First-principles data

With PBEsol ΔSCF on r²SCAN+rVV10 geometries, we obtain for a C atom (in C9H17N2Zr; bonded to 3 H and N; one of 4 alike) of the adsorbed product of the step O-H* + ZrCp(NMe2)3 → O-Zr(C5H5)(NMe2)2* + HNMe2 on Ge(100)-(2×1) with one OH and one H coadsorbed on each dimer in a non-alternating arrangement along the row (surface coverage 0.78 nm⁻²) (remark: its lab check passed, but had no case like this; the product may have lower forms) a C 1s core-level binding energy (CLBE, from the surface's pre-adsorption vacuum level, aligned to one measured peak) of 289.82 eV.

With LAK ΔSCF on r²SCAN geometries, we obtain for the O atom (of those within 4 Å) whose 1s level changes most at an O vacancy (charge +2) in amorphous In-Ga-Zn oxide (In:Ga:Zn = 3:1:2) (remark: not checked against measurements; a learned potential made the glass; without the cell's charged background, about 0.2 eV higher per unit of positive charge; some sites aren't minima in HSE06; some sites include a lasting rearrangement of the glass) a mean O 1s core-level binding-energy shift over 29 sites (relative to the O mean in the defect-free film) of 0.44 eV, a shift in O 1s core-electron binding energy (ΔCEBE) from the O average of the film without defects, minimum of 29 sites of -0.46 eV, a highest of 29 site-resolved oxygen 1s binding-energy shifts, with the oxygen mean in the defect-free film taken as zero of 1.23 eV, a mean O 1s binding energy of the 6 sites bound to 2 In, 1 Ga and 1 Zn minus that of all O atoms in the defect-free film of 0.58 eV and a mean core-level binding-energy shift ΔEB of O 1s (5 sites bonded to 2 In and 2 Zn, zero at the O average of the defect-free film) of 0.50 eV.